Q: What does transition-state theory with Eckart tunneling on ωB97M-V//ωB97X-D3(BJ) give for the gas-phase protolysis Si(CH3)3(N(CH3)2) + CH3C(O)OH → Si(CH3)2(N(CH3)2)(OC(CH3)(O)) + CH4 (remark: this method missed its lab check on rates)?
A: The log10 of the reaction probability per collision (100 °C, high-pressure limit) is -27.7, the log10 of the reaction probability per collision (200 °C, high-pressure limit) is -23.4, the log10 of the reaction probability per collision (300 °C, high-pressure limit) is -20.6 and the log10 of the reaction probability per collision (400 °C, high-pressure limit) is -18.5.

Q: What does transition-state theory with Eckart tunneling on ωB97M-V//ωB97X-D3(BJ) give for gas-phase abstraction from SiH₃N(CH₃)₂ by NH₂ to form SiH₃N(CH₂)(CH₃) and NH₃?
A: The log10 of the reaction probability per collision (100 °C, high-pressure limit) is -5.9, the log10 of the reaction probability per collision (200 °C, high-pressure limit) is -5.5, the log10 of the reaction probability per collision (300 °C, high-pressure limit) is -5.3 and the log10 of the reaction probability per collision (400 °C, high-pressure limit) is -5.0.